{"compound": "a-SiO2 with CH3 bonded to surface Si at 4.1 groups/nm²", "system": "Cl atom (bonded to Al) of intact adsorbed AlMe2Cl, surface concentration Γ = 0.69 nm⁻²", "method": "PBEsol ΔSCF on r2SCAN+rVV10 geometries", "remark": "not checked against measurements; one small patch, and a learned potential made the glass", "core-level Cl 2p3/2 binding-energy shift (relative to Cl bonded to Al in gaseous AlMe2Cl) [eV]": -2.10}
{"compound": "bare Co(0001) surface", "system": "Cl atom (bonded to 3 Co of the surface; one of 2 alike) of reacted BCl3 (split into BCl (on Co) and 2 × Cl (on Co)), surface concentration Γ = 1.19 nm⁻²", "method": "r2SCAN ΔSCF on r2SCAN+rVV10 geometries", "remark": "not checked against measurements; other products may be lower", "core-level Cl 2p3/2 binding-energy shift (relative to Cl bonded to B in gaseous BCl3, after adding the adsorbate-free surface's work function) [eV]": -3.21, "initial-state part of the Cl 2p3/2 shift (relative to Cl bonded to B in gaseous BCl3, after adding the adsorbate-free surface's work function) [eV]": 0.19, "final-state (screening) part of the Cl 2p3/2 shift (relative to Cl bonded to B in gaseous BCl3, after adding the adsorbate-free surface's work function) [eV]": -3.40}
{"compound": "uncovered (111) face of CoSi2 with a terminal silicon–cobalt–silicon trilayer", "system": "Cl atom (in Cl3Mo; bonded to Mo, and to Si of the surface; one of 3 alike) of reacted MoCl5 (split into Cl3Mo (on Co and Si), Cl (on Co and Si) and Cl (on Si)), surface concentration Γ = 0.91 nm⁻²", "method": "r2SCAN ΔSCF on r2SCAN+rVV10 geometries", "remark": "not checked against measurements; other products may be lower", "core-level Cl 2p3/2 binding-energy shift (relative to Cl bonded to H in gaseous HCl, after adding the adsorbate-free surface's work function) [eV]": -3.56, "initial-state part of the Cl 2p3/2 shift (relative to Cl bonded to H in gaseous HCl, after adding the adsorbate-free surface's work function) [eV]": 0.54, "final-state (screening) part of the Cl 2p3/2 shift (relative to Cl bonded to H in gaseous HCl, after adding the adsorbate-free surface's work function) [eV]": -4.10}
{"compound": "bare Cu(111) surface", "system": "Cl atom (in Al2Cl5; bonded to Al, and to Cu of the surface; one of 2 alike) of reacted Al2Cl6 (split into Al2Cl5 (on Cu) and Cl (on Cu)), surface concentration Γ = 1.14 nm⁻²", "method": "r2SCAN ΔSCF on r2SCAN+rVV10 geometries", "remark": "not checked against measurements; other products may be lower", "core-level Cl 2p3/2 binding-energy shift (relative to Cl bonded to Al in gaseous Al2Cl6, after adding the adsorbate-free surface's work function) [eV]": -2.78, "initial-state part of the Cl 2p3/2 shift (relative to Cl bonded to Al in gaseous Al2Cl6, after adding the adsorbate-free surface's work function) [eV]": -0.10, "final-state (screening) part of the Cl 2p3/2 shift (relative to Cl bonded to Al in gaseous Al2Cl6, after adding the adsorbate-free surface's work function) [eV]": -2.68}